First-principles data

At the DFT (PBEsol) level, SSc₄Se₄Te in C2/m shows a calculated band gap of 0.42 eV.
At the DFT (r2SCAN) level, Mg₂PdPtSi₄Sr₂ in C222 shows an energy of formation of -0.63 eV per atom.
According to DFT (PBEsol), CaPd2Pt2Ag in Imm2 has an elastic Debye temperature of 295.3 K.
At the HISS+SOC level, Al₃Co₂Rh in Cmmm shows a density of states within about 0.2 eV of the Fermi level of 0.179 states/eV per atom.
At the BEEF-vdW level, LaPRh in I4₁md shows a density of states within about 0.2 eV of the Fermi level of 0.546 states/eV per atom.
According to vdW-DF-cx, Hf₂S₂Se₄V in P3m1 (remark: doubtful: it includes the strain energy of another functional's geometry) has an energy of formation of -1.29 eV per atom.
At the PET-MAD-S 1.6 (machine-learned potential) level, F₆NaTa in Fm-3m shows a shear modulus (Hill average) of 8.35 GPa, a Young's modulus (Hill average) of 22.63 GPa, an elastic constant C11 of 69.58 GPa, an elastic constant C12 of 4.13 GPa, an elastic constant C44 of 1.63 GPa and a Poisson's ratio (Hill average) of 0.355.
According to SevenNet-0 (machine-learned potential), InO₄Sr₂ in I4/mmm has a lowest optical phonon at the zone centre (negative if imaginary) of 37.67 cm⁻¹.
At the DFT (r2SCAN) level, N₄Sc₂SnZn in I-4 (remark: without LO-TO splitting) shows a top optical phonon of 638 cm⁻¹.
At the DFT (LDA) level, HfHgI₆ in R-3 shows an elastic constant C13 of 21.98 GPa, an elastic constant C33 of 55.22 GPa, an elastic constant C44 of 12.53 GPa, a Poisson's ratio (Hill average) of 0.314, a longitudinal speed of sound in a polycrystal of 2.722 km/s and a transverse speed of sound in a polycrystal of 1.417 km/s.
According to DFT (LDA), AlGa₂NP₂ in Imm2 ((001) biaxial strain, ε = -3%) has a volume of 15.8 Å³ per atom.
According to HISS, AlPO4 in P21 (+2.4% biaxial strain in the (001) plane, other dimensions held) has a lowest optical phonon at the zone centre (negative if imaginary) of 12.74 cm⁻¹.
At the HSE12 level, Pd₂PtSc in P4/mmm (external pressure of 10 GPa) shows a calculated band gap of 0.00 eV.
According to DFT (PBEsol), IrSc₂ in I4/mmm has a lowest optical phonon at the zone centre (negative if imaginary) of 151.6 cm⁻¹, a resistivity from phonons at 300 K (in the basal plane) of 49.10 μΩ cm, a resistivity from phonons at 300 K (along c) of 23.96 μΩ cm and an electrons' mean free path at 300 K of 3.739 nm.
At the r2SCAN+rVV10 level, BaIPb in R-3m shows an energy of formation of -1.44 eV per atom.
According to DFT (LDA), AuBa₂Bi in Fm-3m has a volume of 33.4 Å³ per atom.